When N2 Zr3 (R-3m, No. 166) (P = 4.5 GPa) is calculated with rMS-RPBEl, the theoretical band gap is 0.00 eV.
We ran HSE06 hybrid DFT on Mo4 Nb1 W1 (Cmm2, No. 35) and found that its formation energy is -0.04 eV atom⁻¹.
We ran MS-PBEl on ordered AlP0.25As0.75 (R3m, No. 160) ((0001) biaxial strain, ε = -1%) and found that its V/N is 22.4 A^3/atom.
We ran SCAN on ordered HfSi0.25Ge0.75 (Pm, No. 6) (remark: doubtful: it includes the strain energy of another functional's geometry) and found that its formation energy is -0.74 eV atom⁻¹.
When ordered In0.5Al0.5S (C2/c, No. 15) (at the lattice parameters of InAlSe2) is calculated with WC, the theoretical smallest direct gap is 0.913 eV.
When Be1 Cd2 Se4 Zn1 (R3m, No. 160) (at the lattice parameters of BeCd2ZnS4) is calculated with DFT (PBEsol) (remark: without LO-TO splitting), the maximum zone-center phonon frequency (no LO-TO splitting) is 592 cm⁻¹.
We ran r2SCANh on PbScO2F (P21/m) and found that its theoretical smallest direct gap is 4.170 eV.
When Ca1 In2 O6 Sn1 (R3, No. 146) ((10-10) biaxial strain, ε = +1.5%) is calculated with HSE06+BSE, the refractive index at 589 nm including excitonic effects is 2.118.